DFT results

- CdAg2ZrS4 in I-4: r²SCAN+rVV10 mean electron effective mass 0.65 m_e
- Cs4H4TeS3 in Cm: r²SCAN mean electron effective mass 0.51 m_e
- ScYS3 in R3c: TASK mean electron effective mass 1.19 m_e
- Na2GeMoN4 in I-4: optB88-vdW mean electron effective mass 0.68 m_e
- BaMgO2 in Cmcm: r²SCAN mean electron effective mass 0.56 m_e
- Na2Pb2Se3 in C2/m: GGA-PBEsol mean electron effective mass 0.48 m_e
- Sr2AlNbO6 in P4/mmm: LDA mean electron effective mass 0.39 m_e
- CaZn7O8 in P3m1: GGA-PBEsol mean electron effective mass 0.18 m_e
- NaLi5H4At2 in C222: EV93 mean electron effective mass 0.39 m_e
- LiMg2AlO4 in I-42m: TASK mean electron effective mass 0.46 m_e
- AuGaSiSe4 in I-4: TASK mean electron effective mass 0.21 m_e
- Na2InAlS4 in I-4: GGA-PBEsol mean electron effective mass 0.30 m_e
- Ba2Y2O5 in C2/m: GGA-PBEsol mean electron effective mass 0.69 m_e
- Pb5Hg2S6Se in Imm2: AM05 mean electron effective mass 0.81 m_e
- CdGa2SiAs4 in I-42m: TASK mean electron effective mass 0.09 m_e
- PbGeSi2O8 in Immm: LDA mean electron effective mass 0.27 m_e